trigonal lutetium(III) hydride by BEEF-vdW → calculated highest occupied to lowest unoccupied eigenvalue gap 0.000 eV
KGa in Pnma, neutral interstitial He atom, 32-atom cell by hybrid DFT (HSE06) → calculated highest occupied to lowest unoccupied eigenvalue gap 0.000 eV
In₂Ga₃PAs₄ in Cm, neutral Ga vacancy (next to 2 As and 2 P), 30-atom cell by DFT (PBEsol) → calculated highest occupied to lowest unoccupied eigenvalue gap 0.000 eV
In₅Ga₂PSb₆ in Cm by hybrid DFT (HSE06) → calculated highest occupied to lowest unoccupied eigenvalue gap 0.103 eV
wurtzstannite Cu₂HgGeS₄, In replacing Ge, 1 in 4 by DFT (LDA) → calculated highest occupied to lowest unoccupied eigenvalue gap 0.000 eV
CuHgF₅ in P-1 by hybrid DFT (HSE06) → calculated highest occupied to lowest unoccupied eigenvalue gap 2.195 eV, largest local magnetic moment (spin contribution) 1.191 μ_B
SnGe₃Si₆ in Imm2, neutral Si vacancy (site 6 of 6), 30-atom cell by hybrid DFT (HSE06) (remark: doubtful: a label or description may not fit the structure that was computed) → calculated highest occupied to lowest unoccupied eigenvalue gap 0.000 eV
CdSnPSb in I2₁2₁2₁, Bi replacing Sn, 1 in 8 by hybrid DFT (HSE06) → calculated highest occupied to lowest unoccupied eigenvalue gap 0.000 eV
β-iron disilicide, F replacing Si (site 1 of 2), 1 in 16 by EV93 → calculated highest occupied to lowest unoccupied eigenvalue gap 0.041 eV
clausthalite (lead(II) selenide), Si replacing Pb, 12.5% Si by DFT (LDA) → calculated highest occupied to lowest unoccupied eigenvalue gap 0.120 eV
CdHg₃Te₄ in R3m, In replacing Hg (site 2 of 3), 1 in 12 by hybrid DFT (HSE06) → calculated highest occupied to lowest unoccupied eigenvalue gap 0.000 eV
Al8P7As in Amm2, neutral Al vacancy (site 5 of 6), 32-atom cell by DFT (r2SCAN) → calculated highest occupied to lowest unoccupied eigenvalue gap 0.000 eV
NbVO₅ in C2, neutral O vacancy (site 1 of 6), 28-atom cell by DD-r2SCANH → calculated highest occupied to lowest unoccupied eigenvalue gap 2.475 eV
BZrN₂Cl in I-4m2, S replacing N, 1 in 10 by r2SCAN+rVV10 → calculated highest occupied to lowest unoccupied eigenvalue gap 0.000 eV
Ga₅PAs₂Sb₂ in P1 by DFT (PBEsol) → calculated highest occupied to lowest unoccupied eigenvalue gap 0.135 eV
In₄GaN₅ in R3m, Sb replacing N (site 5 of 5), 1 in 15 by hybrid DFT (HSE06) → calculated highest occupied to lowest unoccupied eigenvalue gap 0.114 eV
Zr3TiSe8 in R-3m, In substituting for Zr, 1 in 6 by DFT (r2SCAN) → calculated highest occupied to lowest unoccupied eigenvalue gap 0.000 eV
BC8 elemental silicon, Ru substitutional, 1 in 64 by DFT (r2SCAN) → calculated highest occupied to lowest unoccupied eigenvalue gap 0.061 eV
Fe2Ge3 in P-4c2, neutral Ge vacancy (5-fold site), 40-atom cell by DFT (r2SCAN) (remark: doubtful: the cells may be in different spin or electronic states, so their differences needn't come from the stated change) → calculated highest occupied to lowest unoccupied eigenvalue gap 0.072 eV
TeSO4 in Cc, Cl substituting for O (site 2 of 4), 1 in 16 by DFT (LDA) → calculated highest occupied to lowest unoccupied eigenvalue gap 0.469 eV
B-tantalum(V) oxide, In replacing Ta, 1 in 8 by PBE0 → calculated highest occupied to lowest unoccupied eigenvalue gap 2.718 eV, total spin magnetic moment of the cell 2 μ_B, largest local magnetic moment (spin contribution) 0.815 μ_B
tantalum diarsenide (TaAs₂) in C2/m, neutral As vacancy (8-fold site), 36-atom cell by DFT (r2SCAN) → calculated highest occupied to lowest unoccupied eigenvalue gap 0.000 eV
CdHgC₄N₄S₄ in I-4, P replacing S, 8.33% P by hybrid DFT (HSE06) → calculated highest occupied to lowest unoccupied eigenvalue gap 1.854 eV, total spin magnetic moment of the cell 1 μ_B, largest local magnetic moment (spin contribution) 0.229 μ_B
MgV2O5 in Cmcm, Cu substituting for V, 1 in 12 by hybrid DFT (HSE06) → calculated highest occupied to lowest unoccupied eigenvalue gap 1.151 eV, total spin magnetic moment of the cell 10 μ_B, largest local magnetic moment (spin contribution) 1.029 μ_B
MgCd₂HgTe₄ in I-4, As replacing Te, 1 in 16 by hybrid DFT (HSE06) → calculated highest occupied to lowest unoccupied eigenvalue gap 0.000 eV
wolframite-type nickel(II) molybdate, Li replacing Ni, 12.5% Li by DFT (PBEsol) (remark: not the ground state) → calculated highest occupied to lowest unoccupied eigenvalue gap 0.000 eV
Ba₂LaRuO₆ in R-3, Ga replacing Ru, 1 in 4 by r2SCAN+rVV10 (remark: not the ground state) → calculated highest occupied to lowest unoccupied eigenvalue gap 0.000 eV
InGa7As2Sb6 in P1, neutral Ga vacancy (site 6 of 7), 32-atom cell by DFT (LDA) → calculated highest occupied to lowest unoccupied eigenvalue gap 0.000 eV
BaIn2As2 in P2/m, Se substituting for As (site 2 of 4), 12.5% Se by DFT (r2SCAN) → calculated highest occupied to lowest unoccupied eigenvalue gap 0.000 eV
zinc aluminate spinel in Fd-3m, Sn replacing Zn, 1 in 8 by DD-RSH-CAM → calculated highest occupied to lowest unoccupied eigenvalue gap 4.124 eV
MgScCrS₄ in Imma, Ti replacing Sc, 1 in 4 by HISS → calculated highest occupied to lowest unoccupied eigenvalue gap 2.616 eV, total spin magnetic moment of the cell 13 μ_B, largest local magnetic moment (spin contribution) 3.010 μ_B
eulytite (bismuth orthosilicate), Rh replacing Si, 1 in 6 by revM11 → calculated highest occupied to lowest unoccupied eigenvalue gap 7.959 eV, total spin magnetic moment of the cell 1 μ_B, largest local magnetic moment (spin contribution) 0.624 μ_B